Simulation summary

| Compound | Symmetry | System | Theory | Remark | Result |
|---|---|---|---|---|---|
| Ga₂Ti₆N | #123 | (001) slab | r2SCAN meta-GGA | - | surface energy per unit area 1.9 J m-2 |
| beta-MoB | - | - | r2SCAN meta-GGA | - | hyperbolic bandwidth 0.00 eV; metric chroma (C*) 4; CIE L* 80; a* (CIE 1976 L*a*b*) 2; b* value 4; lowest principal plasma energy 6.11 eV |
| CrO₂ | #62 | - | Boltzmann equation in r²SCAN+U | without scattering by electrons or spins | r2SCAN+U Boltzmann-transport phonon thermal conductivity anisotropy factor (highest/lowest direction) at T = 300 K 2.96; smallest principal value of the lattice thermal conductivity tensor at 300 K from the Boltzmann transport equation with r²SCAN+U 13.75 W/m·K; isotropically averaged lattice contribution to the thermal conductivity at 300 K (DFT+U, r2SCAN functional) 24.04 W/m·K |
| Sc₃Te₄ | #160 | - | vdW-DF3-opt2 | - | net magnetic moment μ 0.0 μB per atom |